Calculations on the insertion of SiHCl into H3Si-SiH2OH with CCSD(T) at the basis limit yield an insertion barrier of 6.21 kJ/mol, a reaction energy of -188.22 kJ/mol and a singlet-triplet gap of the attacker of 148.18 kJ/mol. Calculations on the insertion of Si(SiH3)2 into H3C-SiH3 with OrbMol (a learned potential, on PBE0 structures) yield an insertion barrier of 27.72 kJ/mol, a reaction energy of -214.13 kJ/mol and a singlet-triplet gap of the attacker of 49.35 kJ/mol. With ωB97M-V (PySCF), we obtain for the reaction in which AlCl inserts into the bond between H$_3$C and SiH$_3$ an insertion barrier of 186.03 kJ/mol, a reaction energy of -54.80 kJ/mol and a singlet-triplet gap of the attacker of 321.44 kJ/mol. Calculations on the reaction in which CHF inserts into the bond between H$_3$C and SiH$_3$ with CCSD(T) at the basis limit yield an insertion barrier of 18.99 kJ/mol, a reaction energy of -324.18 kJ/mol and a singlet-triplet gap of the attacker of 66.52 kJ/mol. Calculations on the insertion of Al(SH) into H3Si-SiH3 with HSE06 (Psi4) yield an insertion barrier of 95.30 kJ/mol, a reaction energy of -99.60 kJ/mol and a singlet-triplet gap of the attacker of 209.19 kJ/mol. Calculations on the reaction in which B(NH$_2$) inserts into the bond between H$_3$Si and SiH$_3$ with OrbMol (a learned potential, on PBE0 structures) yield an insertion barrier of 31.08 kJ/mol, a reaction energy of -253.01 kJ/mol and a singlet-triplet gap of the attacker of 214.69 kJ/mol. With ωB97M-V (PySCF, def2-TZVPD, basis: def2-QZVPPD), we obtain for the reaction in which CF(OH) inserts into the bond between H$_3$C and SiH$_3$ an insertion barrier of 107.16 kJ/mol, a reaction energy of -163.54 kJ/mol and a singlet-triplet gap of the attacker of 250.19 kJ/mol. With OrbMol (a learned potential, on PBE0 structures), we obtain for the reaction in which CClBr inserts into the bond between H$_3$C and SiH$_3$ an insertion barrier of 50.41 kJ/mol, a reaction energy of -292.78 kJ/mol and a singlet-triplet gap of the attacker of 76.16 kJ/mol. With HSE06 (Psi4), we obtain for the reaction in which SiHCl inserts into the bond between H$_3$Ge and OH an insertion barrier of -55.88 kJ/mol and a reaction energy of -281.07 kJ/mol. With CCSD(T) at the basis limit, we obtain for InH insertion into ClH$_2$Si-Cl an insertion barrier of 61.49 kJ/mol and a reaction energy of -48.03 kJ/mol. With OrbMol (a learned potential, on PBE0 structures), we obtain for the reaction in which GeH$_2$ inserts into the bond between H$_3$Si and GeH$_3$ an insertion barrier of 7.08 kJ/mol, a reaction energy of -183.29 kJ/mol and a singlet-triplet gap of the attacker of 78.11 kJ/mol. Calculations on the reaction in which GeH$_2$ inserts into the bond between H$_3$C and SiH$_3$ with HSE06 (Psi4) yield an insertion barrier of 68.71 kJ/mol, a reaction energy of -146.76 kJ/mol and a singlet-triplet gap of the attacker of 104.18 kJ/mol.